{"compound": "Cd5TeSe4", "space_group": "I-4", "system": "(120) surface", "method": "r²SCAN+rVV10", "surface energy [J/m²]": 0.45}
{"compound": "Ir3Ag7", "space_group": "Cmmm", "method": "r²SCAN", "density [g/cm³]": 13.23, "energy above competing phases [meV/atom]": 396, "cohesive energy [eV/atom]": 3.75, "states at Fermi level [per eV per atom]": 0.52}
{"compound": "tetragonal Nb27O", "space_group": "#139", "system": "without spin polarization", "method": "r²SCAN", "volume [Å³ per atom]": 17.6}
{"compound": "rhombohedral BiO3Y", "space_group": "#161", "method": "r²SCAN+rVV10", "flatness of the equilibrium shape": 1}
{"compound": "orthorhombic AlMoO4", "space_group": "#65", "method": "r²SCAN+U", "shear modulus [GPa]": 130, "Young's modulus [GPa]": 331}
{"compound": "tetragonal La4OSn2", "space_group": "#139", "method": "r²SCAN", "magnetic moment [μB per atom]": 0.21}
{"compound": "rhombohedral CoHf2V3", "space_group": "#166", "method": "r²SCAN", "density [g/cm³]": 10.20, "energy above competing phases [meV/atom]": -15, "cohesive energy [eV/atom]": 5.40, "states at Fermi level [per eV per atom]": 0.50}
{"compound": "trigonal CdLiNaO2", "space_group": "#156", "method": "r²SCAN", "formation energy [eV per atom]": -1.47}
{"compound": "monoclinic Cu2GeSTe2", "space_group": "#9", "method": "r²SCAN", "density [g/cm³]": 5.66, "energy above competing phases [meV/atom]": 69, "cohesive energy [eV/atom]": 3.35, "states at Fermi level [per eV per atom]": 0.10}
{"compound": "tetragonal Bi4TeY5", "space_group": "#87", "method": "r²SCAN+rVV10", "elongation of the equilibrium shape": 1, "flatness of the equilibrium shape": 1, "mean surface energy of the equilibrium shape [J/m²]": 0.651, "formation energy of a 5 nm particle [eV per atom]": -1.063, "sphericity of the equilibrium shape": 0.81}
{"compound": "LaTiGe3", "space_group": "P63/mmc", "method": "r²SCAN", "density [g/cm³]": 6.58, "energy above competing phases [meV/atom]": -55, "cohesive energy [eV/atom]": 4.83, "states at Fermi level [per eV per atom]": 0.25}
{"compound": "tetragonal PbHfO3 (lead hafnate)", "space_group": "#87", "method": "r²SCAN", "density [g/cm³]": 8.46, "energy above competing phases [meV/atom]": 89, "cohesive energy [eV/atom]": 6.23}
{"compound": "Ca2Pt7HgP3", "space_group": "I-4m2", "system": "(114) surface", "method": "r²SCAN", "remark": "perhaps lowered by a distortion", "surface energy [J/m²]": 1.15}
{"compound": "Sc2CoIr5B2", "space_group": "P4/mbm", "method": "r²SCAN", "volume [Å³ per atom]": 13.2}
{"compound": "orthorhombic AlNTa3", "space_group": "#63", "system": "(001) slab, slab: large", "method": "r²SCAN", "adsorption energy of F by r2SCAN [eV]": -2.226}
{"compound": "ScRh4In3", "space_group": "Im-3m", "method": "r²SCAN", "formation energy [eV per atom]": -0.72}